First-principles data

Calculations on Cr at the W position in tungstenite (tungsten disulphide) (P6<sub>3</sub>/mmc) (Δμ<sub>i</sub> = 0 for all elements, relative to the elemental phases) with rev-vdW-DF2 with HSE06 band edges (remark: not checked against measurements) yield a formation energy with Fermi level in mid gap of 0.47 eV and a most stable charge with Fermi level in mid gap of 0.00 e.